DFT results

According to r2SCAN+rVV10, H2O on Si(100)-(2×1) bearing a NH2–H pair on every dimer in the same-side (non-alternating) arrangement along the row (coverage 0.85 per nm², intact) has a deformation energy of the surface of 0.10 eV, a molecular deformation energy on adsorption of 0.01 eV, an E_int between the deformed adsorbate and surface of -0.66 eV, an E_ads,nl (nonlocal dispersion part of the adsorption energy) of -0.11 eV, a ΔE_ZPE on adsorption of 0.08 eV and a top harmonic vibrational wavenumber of the adsorbate of 3830 1/cm.
According to r2SCAN+rVV10, HI adsorbate on a hydroxylated α-Al2O3(0001) surface with a bridging OH coverage of 15.3 per nm² (coverage 0.73 per nm², intact) (remark: at best metastable, as a reacted form is lower in r2SCAN+rVV10) has a deformation energy of the surface of 0.02 eV, a molecular deformation energy on adsorption of 0.00 eV, an E_int between the deformed adsorbate and surface of -0.45 eV, an E_ads,nl (nonlocal dispersion part of the adsorption energy) of -0.17 eV, a ΔE_ZPE on adsorption of 0.04 eV and a top harmonic vibrational wavenumber of the adsorbate of 2210 1/cm.
According to r2SCAN+rVV10, SiH3(NMe2) adsorbed on β-Si3N4(0001) with 6.0 F and 6.0 NH per nm² (coverage 0.67 per nm², intact) has a deformation energy of the surface of 0.01 eV, a molecular deformation energy on adsorption of 0.04 eV, an E_int between the deformed adsorbate and surface of -0.56 eV and an E_ads,nl (nonlocal dispersion part of the adsorption energy) of -0.31 eV.
At the r2SCAN+rVV10 level, acetic acid adsorbed on amorphous SiO2 with 4.1 F per nm² (coverage 0.69 per nm², intact) (remark: one small patch, and a learned potential made the glass; the surface is metastable, as it has a lower form) shows a deformation energy of the surface of 0.10 eV, a molecular deformation energy on adsorption of 0.02 eV, an E_int between the deformed adsorbate and surface of -0.79 eV and an E_ads,nl (nonlocal dispersion part of the adsorption energy) of -0.40 eV.